Calculations on a (10-10)-oriented surface of SnCdCl6 (R-3, no. 148) (9.0-Å-thick slab) with r²SCAN yield a CBM depth below vacuum of 5.87 eV. Calculations on a (100)-oriented film of FeCuCa2O3S (around 8 Å in thickness) with HSE (remark: doubtful) yield a CBM depth below vacuum of 3.06 eV. Calculations on the (11-20) surface of CdIn4As4Se (R3m) (8.6 Å film) with DFT-LDA yield a CBM depth below vacuum of 4.45 eV. Calculations on a (100)-oriented surface of ordered CdS0.8Se0.2 (I-4, no. 82) (4.6-Å-thick slab) with HISS+SOC yield a CBM depth below vacuum of 4.15 eV. With r²SCAN, we obtain for a (010)-oriented surface of MoYN3 (Pmc21, no. 26) (11.8-Å-thick slab) a CBM depth below vacuum of 3.75 eV. Calculations on a (010)-oriented surface of AlGa2As3 (Cc, no. 9) (3.5-Å-thick slab) with HISS+SOC yield a CBM depth below vacuum of 3.04 eV. With r²SCAN, we obtain for a (100)-oriented surface of TaZrN3 (Pnma, no. 62) (11.4-Å-thick slab) a CBM depth below vacuum of 5.05 eV. With HSE, we obtain for a (010)-oriented surface of yttrium orthoniobate (P2/c, no. 13) (10.8-Å-thick slab) a CBM depth below vacuum of 3.39 eV.